Simulation summary

At the r²SCAN level, Ga3 Y1 (Pm-3m, #221) shows an enthalpy of formation of -0.55 eV atom⁻¹. At the WC level, Co6 Pd1 (P-3m1, #164) (remark: doubtful: it includes the strain energy of another functional's geometry) shows an enthalpy of formation of 0.06 eV atom⁻¹. According to PBE+D3(BJ), SnMoTeO8 (P3m1) has an enthalpy of formation of -1.37 eV atom⁻¹. At the PBEsol level, petedunnite (CaZnSi2O6) shows an enthalpy of formation of -2.69 eV atom⁻¹. According to MACE-MPA-0 (machine-learned potential), Ag3 Co3 Sn2 (R3m, #160) has an enthalpy of formation of 0.23 eV atom⁻¹. At the MACE-MPA-0 (machine-learned potential) level, ordered Sr0.5Ca0.5S (R-3m, #166) shows an enthalpy of formation of -2.15 eV atom⁻¹. According to PBE+U, GdRu2Fe2Ge2 (Pnnm) has an enthalpy of formation of -0.35 eV atom⁻¹. At the PBE+U level, Co1 F7 Mn1 Na2 (Imma, #74) shows an enthalpy of formation of -2.76 eV atom⁻¹. According to r²SCAN, Fe1 Si1 Zn2 (Fm-3m, #225) (remark: not the ground state) has an enthalpy of formation of 0.43 eV atom⁻¹. According to PBE, Ir1 Mn6 Pd1 (P-6m2, #187) has an enthalpy of formation of -0.07 eV atom⁻¹. At the r²SCAN level, ordered MgS0.2Te0.8 (R3m, #160) shows an enthalpy of formation of -1.13 eV atom⁻¹. According to LDA, S1 Se1 Ti1 (P-3m1, #164) (remark: doubtful: it includes the strain energy of another functional's geometry) has an enthalpy of formation of -1.17 eV atom⁻¹. At the PBEsol level, Ta2Ir3Pt3B2 (P4mm) (remark: doubtful: it includes the strain energy of another functional's geometry) shows an enthalpy of formation of -0.24 eV atom⁻¹. At the PBEsol level, Ag2 Ba1 S2 (P-3m1, #164) shows an enthalpy of formation of -0.91 eV atom⁻¹. According to PBE, ordered AlAs0.5Sb0.5 (P3m1, #156) has an enthalpy of formation of -0.29 eV atom⁻¹. According to r²SCAN, ordered In0.875Al0.125As (P-42m, #111) (remark: doubtful) has an enthalpy of formation of -0.42 eV atom⁻¹. According to PBE, HfPbSiGeO8 (Imm2) (remark: doubtful: it includes the strain energy of another functional's geometry) has an enthalpy of formation of -1.91 eV atom⁻¹. At the r²SCAN level, As1 Ba1 Mg2 P1 (P4mm, #99) shows an enthalpy of formation of -1.05 eV atom⁻¹. At the LDA level, F1 N1 Ni2 (P-4m2, #115) shows an enthalpy of formation of -0.63 eV atom⁻¹. At the PBE level, Ga1 La2 O6 Sc1 (P4/mmm, #123) (remark: doubtful: it includes the strain energy of another functional's geometry) shows an enthalpy of formation of -2.94 eV atom⁻¹. According to PBEsol, Ba1 Hf1 O6 Sc2 (P4/mmm, #123) has an enthalpy of formation of -2.95 eV atom⁻¹. According to PBEsol, ordered Sr0.5Ca0.5ZrO3 (Fm-3m, #225) has an enthalpy of formation of -3.29 eV atom⁻¹. According to PBE, CaZrRh2In10 (Pmmm) has an enthalpy of formation of -0.32 eV atom⁻¹. At the PBEsol level, Hg1 Pd2 Sc1 (Fm-3m, #225) (remark: doubtful: it includes the strain energy of another functional's geometry) shows an enthalpy of formation of -0.68 eV atom⁻¹. According to PBEsol, Sc3Mn3Sn2 (P-6m2) (remark: doubtful: it includes the strain energy of another functional's geometry) has an enthalpy of formation of -0.12 eV atom⁻¹. At the PBEsol level, Sr2PdHgO4 (P4/mmm) shows an enthalpy of formation of -1.58 eV atom⁻¹. At the r²SCAN level, Ba2RuTaO6 (P4/mmm) (remark: doubtful: it includes the strain energy of another functional's geometry) shows an enthalpy of formation of -2.69 eV atom⁻¹. At the PET-OMAD-S (machine-learned potential) level, ordered In0.8Ga0.2P0.2As0.8 (I-4m2, #119) shows an enthalpy of formation of -0.21 eV atom⁻¹. According to rVV10, ordered Nb0.5Ta0.5MoS4 (P-6m2, #187) (remark: doubtful: it includes the strain energy of another functional's geometry) has an enthalpy of formation of -1.02 eV atom⁻¹. According to r²SCAN, Bi2 Cd1 O6 (C2/m, #12) (remark: doubtful: it includes the strain energy of another functional's geometry) has an enthalpy of formation of -0.92 eV atom⁻¹. At the LDA level, In1 O3 Sc1 (R3c, #161) (remark: doubtful: it includes the strain energy of another functional's geometry) shows an enthalpy of formation of -2.87 eV atom⁻¹. According to PBEsol, Al4 Ni3 (C2/m, #12) has an enthalpy of formation of -0.41 eV atom⁻¹.